DFT results

fluorinated ($\bar{1}$11) surface of monoclinic HfO$_2$ with 18.3 F atoms per nm², surface Hf atom (bonded to 4 F and 4 O; 2.3 Å below the adsorbate-free surface's top heavy atom) beside intact adsorbed BF3, surface coverage 0.76 nm⁻² by HSE06 ΔSCF on r2SCAN+rVV10 geometries (remark: its lab check passed, but had no case like this; the surface is metastable, as it has a lower form; a bond of the surface opens; less sure for a transition metal in a compound) → core-level Hf 4f7/2 binding-energy shift (relative to the substrate's own line) 1.37 eV